Calculated properties

Within MACE-MPA-0 (machine-learned potential), TiAu₃ (No. 221) is found to have a G_VRH of 22.15 GPa, a Young's modulus E in the Hill approximation of 62.95 GPa, a C11 of 149.8 GPa, a C12 of 124.3 GPa, a C44 of 32.03 GPa and a Poisson's ratio from the Hill-averaged bulk and shear moduli of 0.421.
C10H16N2O2 (P-1) (at 1.5 GPa) was studied in rVV10, where its theoretical bandgap equals 2.9 eV.